DFT results

Within r2SCAN+SOC, La4Sb3 [I-43d] (r2SCAN structure) (remark: without dispersion, so weakly bound layers or chains may lie too far apart) is found to have a ρ₀ × λ, isotropic constant electron mean free path of 26.2 ×10⁻¹⁶ Ω m². Within RPBE//rev-vdW-DF2, the dissociation of adsorbed CH2OH into adsorbed CHOH and H on the Al/Ni-terminated NiAl(110) surface (remark: not checked against measurements) is found to have a reaction energy relative to isolated adsorbed species, without coadsorbate interactions of 0.47 eV. Within r2SCAN on r2SCAN+rVV10 geometries, a slab model of the tetragonal Hf0.5Zr0.5O2 (112) surface (P42/nmc, free-standing, 8 cation layers) (hkl relative to a 3.6 Å × 3.6 Å × 5.2 Å cell, alternating Hf and Zr cation planes, each surface covered with 3 H2O per 37 Å² cell) (remark: not checked against measurements; it may have no barrier to the lower form; only metastable) is found to have an energy with respect to the bulk monoclinic (P21/c) phase and isolated H2O at 0 K of 19.3 meV per cation. Within CCSD(T)//ωB97X-D3(BJ), the production of NH2⁻ plus GeCl(NH2) by dissociative attachment of a free electron to vapor-phase GeCl(NH2)2 (remark: not checked against measurements) is found to have an Eth (thermochemical, 0 K) of 0.71 eV. interstitial oxygen in amorphous indium gallium zinc oxide (In:Ga:Zn = 5:1:3) (settles as a peroxide anion when the defect charge is 0, O coordination 1.87 Å (Ga) and 2.20 Å (In), partner O coordination 1.98 and 2.07 Å (both Zn)) was studied in r²SCAN (remark: a learned potential made the glass; not checked against measurements, and a related check on crystals missed; a single hole may be bound too weakly; one site in one model), where its (−/0) acceptor level below the conduction band equals 0.43 eV, its (2−/−) double acceptor level below the conduction band equals 0.41 eV, its (−/0) acceptor level above the valence band equals 0.65 eV and its (2−/−) double acceptor level above the valence band equals 0.66 eV. Within r2SCAN+rVV10//rev-vdW-DF2, the CuI(a) → Cu(a) + I(a) dissociation step on the Cu(111) facet (remark: the same calculation in rev-vdW-DF2 missed its lab check) is found to have a forward activation barrier from the adsorbed reactant of 0.14 eV and a transition-state energy relative to the gas-phase reactant of -2.99 eV. Within transition-state theory on optB88-vdW//r2SCAN+rVV10 (no better than guessing on published processes), the initial uptake of (benzene)(1,3-cyclohexadiene)ruthenium after the inhibitor bis(dimethylamino)dimethylsilane (100 Pa; a full layer wherever it stays) on bare TiN(100) versus amorphous SiO2 with 4.1 OH per nm² (precursor at 10 Pa) (remark: r2SCAN+rVV10 missed its lab check on sticking probabilities; first steps on ideal surfaces, not a film's selectivity; one patch of a glass that a learned potential made; the limits are for a further step that takes 1 s or no time; the slab has a lower form; this approach missed its lab check on selectivity; uptake on SiO2 is rough; uptake on TiN(100) is rough) is found to have a lower-bound estimate of the decadic logarithm of the uptake-rate ratio of TiN(100) to SiO2 at 150 °C of 3.4, a lower-bound estimate of the decadic logarithm of the uptake-rate ratio of TiN(100) to SiO2 at 250 °C of 2.6, a lower-bound estimate of the decadic logarithm of the uptake-rate ratio of TiN(100) to SiO2 at 350 °C of 14.7, an upper bound on log10(r_TiN(100)/r_SiO2) at 150 °C of 8.4, an upper bound on log10(r_TiN(100)/r_SiO2) at 250 °C of 9.4 and an upper bound on log10(r_TiN(100)/r_SiO2) at 350 °C of 22.5. Within LDA on r2SCAN+rVV10 geometries, the 180° domain wall on (11-20) in R3c Li0.841Na0.159NbO3 (the Y wall, one random arrangement of 220 sites) (remark: not checked against measurements) is found to have a domain wall energy per unit area of 106 mJ/m² and a mean energy barrier for one-step propagation of a planar domain wall of 28 mJ/m². Sr-site-substituted SrTiO3 in the perovskite structure (1 Ba per 4 f.u.) ((001) film at +3% biaxial strain, space group Pm, pseudocubic axes a ≤ b, single domain at 0 K and fixed strain) was studied in LDA (remark: the same calculation in r2SCAN+rVV10 missed its lab check; for one orientation of the dopants; the cell is polar, so this may be a frozen ferroelectric's response; omits the quantum motion that keeps real SrTiO3 non-polar), where its average static dielectric constant equals 51.8, its static dielectric constant perpendicular to the film equals 61.1, its zero-frequency relative permittivity along a equals 45.2, its static dielectric tensor component εbb equals 49.0 and its c-axis static κ equals 61.1. the gas-phase dissociative electron attachment e⁻ + GeCl3I → GeCl3⁻ + I was studied in B2GP-PLYP-D3(BJ)//ωB97X-D3(BJ) (remark: not checked against measurements), where its Eth (thermochemical, 0 K) equals -1.24 eV. Within r2SCAN+rVV10, tetragonal (P42/nmc) ZrO2 doped with Sn on 6.25% of the cation sites, plus uncompensated vacancies on 3.12% of the O sites (relaxed lattice parameters and positions (zero stress), one Zr30Sn2O62 SQS, no configurational averaging) is found to have a volume per cation site of 33.72 Å³. A Ga atom (bonded to 4 O; 3.32 Å from the defect) at an O vacancy (charge 0; the missing O was bonded to 3 In and 1 Zn; nearest metals In at 1.9 Å, In at 2.2 Å, Zn at 2.3 Å, In at 2.3 Å and Zn at 3.2 Å) in amorphous In-Ga-Zn-O (In:Ga:Zn = 4:2:3) was studied in r²SCAN (remark: such values missed their lab check; a learned potential made the glass; it may ionize in a larger cell), where its nuclear quadrupole coupling constant C_Q of ⁷¹Ga equals 17.8 MHz and its asymmetry parameter of the nuclear quadrupole interaction equals 0.63.